Q: What does r2SCAN+rVV10 on r2SCAN geometries give for the recoil ejection of NH2 from the surface of Si(100)-(2×1), with one NH2 and one H on each dimer, and every NH2 on the same side of the row (kick along the outward normal to the group NH2 as a whole, which has 1 N-Si bond to the surface and whose N lies 0.61 Å below the highest atom, 1.18 nm² cell at 0 K) (remark: the same calculation in r2SCAN missed its lab check on differences between elements' cohesive energies)?
A: The unrelaxed binding energy of NH₂ (cost of removal as a neutral unit, all atoms fixed) is 3.95 eV.